Calculated properties

1. oxygen interstitial (O_i) in a-In-Ga-Zn-O with In:Ga:Zn = 1:2:1, where, in charge state 0, a peroxide bond joins an O lying 2.03 Å from Zn and 2.17 Å from In to an O lying 2.18, 2.25 and 2.52 Å from three In atoms, EF at the conduction band bottom, referenced to half the energy of O2: DD-PBE0 (remark: a learned potential made the glass; not checked against measurements, and a related check on crystals missed; one site in one model; a lower form exists) formation energy (charge -2) -3.09 eV
2. *CH3CH2I → *CH2CH2I + *H on Rh(111) predosed with chlorine to 6.0 atoms nm⁻², 1.01 nm² of surface per periodic cell: rev-vdW-DF2 (remark: this method missed its lab check on clean surfaces' barriers; any barrier to entering the layer is left out) energy of the transition state relative to the gas-phase reactant 0.13 eV
3. initially bare cubic TaN(100), then modified (added O: 5.2 per nm²), recoil ejection of O from the surface, T = 0 K, cell area A = 0.77 nm², outward recoil ⊥ surface, outermost O bound to 2 substrate Ta atoms: r2SCAN molecular dynamics (remark: not checked against measurements; r2SCAN probably overstates the slab's magnetism) outward kinetic energy left to the O once it has escaped (estimated after a recoil of 8.864 eV) 0.31 eV, outward kinetic energy left to the O once it has escaped (estimated after a recoil of 11.58 eV) 3.17 eV
4. MoO2Cl2 on mono-Br-terminated Si(100)-(2×1), both dimer atoms carrying one Br each, coverage 0.85 per nm², reacted: MoO2Cl2Br (with Br from the surface, on Si): rev-vdW-DF2//r2SCAN+rVV10 (remark: not checked against measurements; other products may be lower) reactive adsorption energy from the gas (negative if exothermic) -0.32 eV
5. a single Ir adatom at a B step (with a triangular microfacet) of Au(111): transition-state theory on r2SCAN+rVV10 (remark: this method missed its lab check on barriers; the adatom is metastable, as it's lower once it enters or rearranges the surface; functionals disagree on its spin) rate per path of hopping on the terrace (25 °C) 7.1e+09 s⁻¹, rate per path of hopping on the terrace (100 °C) 2.2e+10 s⁻¹, rate per path of hopping on the terrace (250 °C) 8.1e+10 s⁻¹
6. Co(CO)4(ads) → Co(CO)3(ads) + CO(ads) on CoSi2(111) (Si termination, I precoverage 5.4 nm⁻²), 1.12 nm² of surface per periodic cell: optB88-vdW//rev-vdW-DF2 (remark: the same calculation in rev-vdW-DF2 missed its lab check on clean surfaces' barriers; the barrier may be too high, as the path starts above the reactants' lowest state) activation barrier from the adsorbed reactant 0.55 eV, energy of the transition state relative to the gas-phase reactant -0.68 eV
7. monoclinic HfO2 (P2_1/c), complex formed by oxygen-site sulfur and hafnium-site calcium, charge -1, spin 1/2, on the O site with 3 Hf at a mean 2.08 Å, about C1 symmetry, nucleus: O with 3 Hf at 2.09 to 2.20 Å and 1 Ca at 2.35 Å, 2.94 Å from the atom with the most spin: r2SCAN on HSE06 geometries (remark: this charge is never the stable one) quadrupole coupling eQVzz/h of ¹⁷O 0.67 MHz, net spin on the atom (in its Voronoi cell) 0.040 electrons
8. amorphous phase of InGaZnO4, reaction Zn-O + H2S → Zn-SH + H-O of one molecule with one Zn-O bond, at one 2.06 Å bond picked as typical, with the attacked Zn bonded to 5 O, and the leaving O to 1 Ga, 1 Zn and 2 In at angles of 95°, 104° and 125° to the bond: r2SCAN+rVV10 (remark: a learned potential made the glass) calculated gap of the cell at Γ (before the molecule comes) 1.32 eV
9. reaction Hf(MeCp)N* → HfN* + (MeCp)* on Hf/N-terminated HfN(100): r2SCAN+rVV10//rev-vdW-DF2 (remark: the same calculation in rev-vdW-DF2 missed its lab check; DFT didn't follow the whole path) activation barrier from the adsorbed reactant 1.12 eV
10. the second transition state in the aqueous oxidation of the Si-Si bond of SiH(OH)-Si on an edge of a ten-atom cage cut from silicon and capped with H, as on a (100) face (a cluster model of silicon) by peracetic acid with HF, 3 further explicit waters, etchant at 1 mol/L, its parts already together, multistep oxidation; at this point: Si-O forms, Si-Si breaks and O-O breaks: B3LYP-D4/C-PCM Si-Si distance (bond to the leaving group) 2.441 Å, magnitude of the imaginary frequency 355 cm-1
11. hafnon (HfSiO4), complex formed by an oxygen vacancy and hafnium-site titanium, charge +2, atom: O with 2 Si at 1.65 to 1.76 Å and 1 Hf at 2.29 Å, 4.2 Å from the defect: PBEsol ΔSCF on r2SCAN geometries (remark: such values missed their lab check) core-level O 1s binding-energy shift (relative to the perfect crystal) 1.63 eV
12. α-Al2O3, aluminum-site zirconium, spin magnetic moments of 1 and 2 μB in charge states 0 and -1, respectively: r2SCAN + one-dimensional multiphonon theory with HSE06 coupling (remark: depends on where the coupling is taken; such values missed their lab check badly, and real capture can be far faster) direct multiphonon capture cross-section at 300 K (electron capture at charge 0) 1e-16 cm²
13. wurtzite AlN (P6_3mc), complex formed by aluminum-site lithium and aluminum-site boron, charge -1, spin 1/2, about C1 symmetry, nucleus: N with 1 B at 1.67 Å and 3 Al at 1.93 to 1.94 Å, 2.5 Å from the atom with the most spin: r2SCAN on HSE06 geometries quadrupole coupling eQVzz/h of ¹⁴N 1.58 MHz, net spin on the atom (in its Voronoi cell) 0.094 electrons
14. the aqueous cleavage of the In-O bond of InF2(H2O)-OIn(OH)2(H2O) (a cluster model of In2O3) by H3PO4, 3 further explicit waters, etchant at 1 mol/L, a path on which the metal first binds the new group: LC-ωPBE-D3(BJ)/SMD//B3LYP-D4 (remark: this method missed its lab check; the change with temperature is unreliable; the metal has fewer neighbors than in many solids, so may react far more easily than its film; the metal may hold too few waters; ωB97M-V's barriers on metals are below measured ones; forms with a further bridge, which can be much lower, were left out) log10 of the Eyring rate per bond in s⁻¹ (80 °C, 1 mol/L of etchant) 7.9, log10 of the Eyring rate per bond in s⁻¹ (160 °C, 1 mol/L of etchant) 8.7
15. bare GaAs(110) surface, band of the antisymmetric deformation of CH3 bonded to Si (mixed with the antisymmetric deformation of CH3 bonded to N; umbrella of CH3 bonded to N; 7 modes per cell) at the reacting site after the step SiMe3(NMe2) → SiMe3* + NMe2*, cell covering 1.4 square nanometres: rev-vdW-DF2 (remark: the product may have lower forms) harmonic wavenumber (intensity-weighted mean) 1393 cm-1
16. cubic ZnS, complex formed by a zinc vacancy and zinc-site silver, most stable geometry for each charge state: HSE06 hybrid DFT (remark: the pair may not be bound; not checked against measurements) slope of the formation energy with tensile biaxial strain in the (001) plane (charge -3, Fermi level at the valence band top, minimum over orientations) -12 meV/%, slope of the formation energy with tensile biaxial strain in the (001) plane (charge -3, Fermi level at the valence band top, maximum over orientations) 0 meV/%, slope of the formation energy with tensile strain under uniaxial stress along [110] (charge -3, Fermi level at the valence band top, minimum over orientations) -9 meV/%, slope of the formation energy with tensile strain under uniaxial stress along [110] (charge -3, Fermi level at the valence band top, maximum over orientations) 1 meV/%
17. Si-Si bond breaking in Si(OH)2-Si by HF/H3O⁺ in water, edge site, ten-atom Si cage with H termination, (100)-face cluster model, 3 additional explicit water molecules, 1 M preassociated etchant, associative pathway: LC-ωPBE-D3(BJ)/SMD//B3LYP-D4 (remark: this method missed its lab check; the change with temperature is unreliable; a lower path may exist) log10 of the Eyring rate per bond in s⁻¹ (80 °C, 1 mol/L of preassociated etchant) -4.4
18. one H atom captured by and sitting in an O vacancy of amorphous SnO2, q = 0, d(H–Sn) = 1.73 Å, d_min(H···O) = 2.74 Å: r2SCAN meta-GGA (remark: a learned potential made the glass) Bader charge of H -0.37 e
19. quartz (SiO2) (P3_221), complex formed by silicon-site tin and silicon-site aluminum, charge +1, spin 1, about C1 symmetry, nucleus: O with 1 Si at 1.61 Å and 1 Al at 1.67 Å, 2.83 Å from the atom with the most spin: HSE06 hybrid DFT (remark: HSE06, which gave the structure, may spread the hole too far) net p spin on the atom (in its PAW sphere) 0.093 electrons
20. hydroxylated anatase TiO2(001), with 4.7 terminal OH per nm², reaction OH* + HCOOH → O2CH* + H2O (surface group's replacement), 1.28 nm² cell: rev-vdW-DF2//r2SCAN+rVV10 (remark: not checked against measurements) adsorption energy before reaction (negative if bound) -0.80 eV, reaction energy (from the separated reactants to the separated products) 0.10 eV, reaction energy (from the separated reactants to the adsorbed products, before desorption) -0.43 eV, desorption energy of the gaseous product 0.53 eV
21. amorphous indium gallium zinc oxide with an atomic ratio of In:Ga:Zn = 2:3:1, In atom (with a share of the trapped electrons; neighbours O at 2.10, 2.10 and 2.10 Å; nearest metal In at 2.83 Å; 2.84 Å from the defect) at interstitial H (charge -1; as a hydroxyl; nearest metals In at 2.6 Å, Ga at 2.6 Å, In at 2.7 Å, Ga at 2.8 Å and In at 2.8 Å): HSE06 on r2SCAN geometries (remark: such values missed their lab check, which had only other elements; a learned potential made the glass; metals trap two of the electrons, and in HSE06 such forms are almost never as stable as charge +1; includes a lasting rearrangement of the glass) quadrupole coupling C_Q of ¹¹⁵In -183 MHz, field-gradient asymmetry η 0.83
22. a shorted capacitor of wurtzite AlN (0001) between Pt(111) electrodes, 8 cation planes thick, fcc Pt strained to fit the film, abrupt single-domain model, with 1/3 N removed for each outermost cation at its top interface, polarized away from the top interface: PBEsol on r2SCAN+rVV10 geometries (remark: not checked against measurements; an electrode reconstructed) out-of-plane electric field in the film (negative if it opposes the polarization) 2.8 MV/cm
23. amorphous indium gallium zinc oxide with an atomic ratio of In:Ga:Zn = 5:1:6, metal with a share of the trapped electrons at an O vacancy (charge 0): HSE06 on r2SCAN geometries (remark: such values missed their lab check; a learned potential made the glass; some sites may ionize in a larger cell; some sites include a lasting rearrangement of the glass) size of the quadrupole coupling C_Q of ⁷¹Ga (highest of 7 sites where that is Ga) 22.9 MHz, scatter (1σ) of the size of the quadrupole coupling C_Q of ⁷¹Ga (over 7 sites where that is Ga) 4.3 MHz
24. Si impurity at the bcc-W Σ19(116)[1-10] STGB, solute on the W site 1.9 Å away from the interface plane, boundary area of 0.62 nm² per solute atom: r2SCAN meta-GGA (remark: this method missed its lab check) segregation energy from a substitutional site in bulk W (negative if bound) -0.84 eV